DFT results

Q: What does PBEsol+DMFT give for LiFeTi2O6 (R3) (remark: not the ground state)?
A: The largest paramagnetic-state d-shell local moment at long times is 4.660 μ_B and the largest instantaneous d-electron local moment is 4.695 μ_B.

Q: What does PBEsol give for a neutral missing S atom in Ti₆CoS₂ (#157) (27-atom cell)?
A: The D(E) averaged from about 0.4 eV below to about 0.4 eV above EF is 0.937 states/eV per atom.